| Formula | Space group | System | Method | Remark | Result |
|---|---|---|---|---|---|
| PbHgCu2Se4 | Amm2 | - | v2-sregTM | - | density of states within about 0.4 eV of the Fermi energy 0.504 states/eV per atom |
| Al5CuTa2 | P4/mmm | neutral Ta vacancy (VTa) (next to 12 Al), vs. pure elements, 32 atoms/cell | DFT-HSE06 | doubtful: it includes the strain energy of another functional's geometry | defect formation enthalpy ΔHf 1.1 eV |
| SnPb2S2Se | P1 | Cl at the Se position (ClSe) (next to 3 Pb and 3 Sn), site fraction 1/6 | DFT-HSE06 | doubtful: it includes the strain energy of another functional's geometry | substitutional energy 0.1 eV |
| AlCu2Ca | R-3m | - | DFT-PBEsol | without LO-TO splitting | highest-frequency Γ mode without LO–TO splitting 342 1/cm |
| VNiGa | P63/mmc | (11-20) surface, 6.2 Å film | DFT-HSE06 | - | density of states within about 0.2 eV of the Fermi energy 0.466 states/eV per atom |
| Sc2AsSb | P63/mmc | neutral Li interstitial, 32-atom cell, from the pure elements | r2SCAN+SOC | - | defect formation enthalpy ΔHf -0.2 eV |
| CaYAuSn | F-43m | (110) surface, 10.3 Å film | DFT-r2SCAN | - | work function Φ 3.3 eV |
| Al4GaAg2 | R-3m | - | DFT-HSE06 | - | calculated E_gap 0.0 eV |
| Al3Ga4P7 | I-4m2 | Si at the P position (SiP) (site 3 of 4), 7.14% Si-doped | r2SCAN+D4 | - | calculated largest gap near EF 1.449 eV; calculated energy separation between the highest filled and lowest empty states 0.000 eV |
| BiPtSb | P2_13 | - | DFT-r2SCAN | - | formation energy -0.4 eV/atom |
| BiLiF4 | I4_1/a | (101) surface, 9.6 Å thick film | r2SCAN+D4 | - | electron affinity χ 1.6 eV |
| Pd3CrTi4 | P4/mmm | - | MACE-MPA-0 (machine-learned potential) | - | arithmetic mean of the Voigt and Reuss shear moduli 42.42 GPa; E_Hill 116.5 GPa; elastic constant C11 187.5 GPa; elastic constant C12 110.6 GPa; elastic constant C13 146.3 GPa; elastic constant C33 228.5 GPa |